First-principles data

| formula | system | method | remark | calculated energy of the lowest unoccupied state relative to the highest occupied state [eV] |
|---|---|---|---|---|
| Ti4AlN3 MAX phase | point defect Fe(Ti) (6-fold site), doped with 12.5% iron | PBEsol | doubtful: the moment doesn't fit the electron count, so bands are partly filled on this k-mesh | 0.000 |